Computed values

We ran HSE03 on KCuO (Cmcm, No. 63) (remark: doubtful) and found that its electron effective mass m* is 1.16 m₀.
When ordered BaGaTa0.5Nb0.5O5 (P-1, No. 2) is calculated with r2SCAN+D3(BJ), the electron effective mass m* is 1.01 m₀.
We ran HSE06+D3(BJ) on As2OSe2 (C2/m) and found that its electron effective mass m* is 0.36 m₀.
We ran PBEsol+D3 on ordered Sr0.75Ca0.25Cl2 (Pm-3m, No. 221) and found that its electron effective mass m* is 0.47 m₀.
We ran DFT-r2SCAN on Ga3AlSb2As2 (Pmm2) (remark: doubtful) and found that its electron effective mass m* is 0.14 m₀.
When SnZnSe2 (R3m, No. 160) is calculated with EV93, the electron effective mass m* is 0.18 m₀.
When YH2S2Cl (P21/m, No. 11) is calculated with DFT-r2SCAN, the electron effective mass m* is 0.82 m₀.
We ran DFT (LDA) on K2CdGeTe4 (I-4, No. 82) and found that its electron effective mass m* is 1.91 m₀.
We ran PBEsol+U on ordered Mg0.25Cd0.5Hg0.25Se (Pmm2, No. 25) and found that its electron effective mass m* is 0.06 m₀.
We ran DFT-r2SCAN on ScSbO4 (P21/c, No. 14) and found that its electron effective mass m* is 0.48 m₀.
We ran DFT-PBEsol on CsRbSiH6 (F-43m, No. 216) and found that its electron effective mass m* is 0.43 m₀.
We ran DFT-PBEsol on RbSbTe2 (R3m, No. 160) and found that its electron effective mass m* is 0.13 m₀.
We ran DFT-PBEsol on Na4Ag2Br3Cl3 (Amm2) and found that its electron effective mass m* is 0.32 m₀.
When PbMgC2O6 (R-3, No. 148) is calculated with DFT-r2SCAN (remark: doubtful), the electron effective mass m* is 1.41 m₀.
We ran r2SCAN+rVV10 on CaGeSeO6 (P312, No. 149) and found that its electron effective mass m* is 0.57 m₀.
When ScAsO3 (R3m, No. 160) is calculated with DFT-PBEsol, the electron effective mass m* is 1.10 m₀.